Calculated properties

ωB97M-V/SMD//B3LYP-D4 run on second transition state in the aqueous cleavage of the B-O bond of BF2-OSi(OH)3 (a cluster model of borosilicate glass) by two HF, 3 further explicit waters, etchant at 1 mol/L, its parts already together, associative path; at this point: 2 H transfers finished: WBI of the B–O bond to the leaving group = 0.65, partial charge on the central B from IAO population analysis = 1.09 e, net atomic charge of the leaving O from IAO population analysis = -0.81 e